Calculated properties

Crystal	Symmetry	Case	Method	Shortest Cd–O distance around Cd (×3) [Å]	Spring constant along the Cd–O axis for each of the 3 nearest O atoms [eV/Å²]	Distance between Cd and its 4th closest O neighbour [Å]	Bond-stretching force constant k between Cd and its 4th closest O atom [eV/Å²]
wurtzite ZnO	P63mc	Cd on Zn's site, neutral	r²SCAN	2.17	6.9	2.18	6.2